First-principles data

Q: What does r2SCAN meta-GGA give for a Ga atom (with a share of the trapped electrons; neighbours O at 1.89, 1.92 and 1.96 Å; nearest metal Zn at 2.56 Å; 1.62 Å from the defect) at an O vacancy (charge 0; the missing O was bonded to 1 Ga and 2 Zn; nearest metals Zn at 1.3 Å, Ga at 1.6 Å, Ga at 2.8 Å, Zn at 2.9 Å and Zn at 3.4 Å) in amorphous In-Ga-Zn oxide (In:Ga:Zn = 1:3:6) (remark: such values missed their lab check; a learned potential made the glass)?
A: The nuclear quadrupole coupling constant C_Q of ⁷¹Ga is -24.8 MHz and the quadrupolar asymmetry is 0.28.